{"formula": "cubic-derived (Fm-3m) HfO2 (111) film with 5 layers of metal ions and vacuum on both sides", "case": "F substituted for O at 2 F per O, 2 O replaced per 44 Å² on each face", "xc": "LDA on r²SCAN+rVV10 geometries", "remark": "not checked against measurements; the film left that phase as it relaxed, and what it became depends on the search", "surface excess energy per unit area, averaged over the top and bottom surfaces and referenced to the crystal and free HF and H2O at 0 K [J m-2]": -0.361, "energy above the monoclinic bulk (space group P21/c), with HF and H2O referenced to the free molecules at 0 K [meV per cation]": 66.7, "magnitude of the vacuum-level step across the film [eV]": 0.00}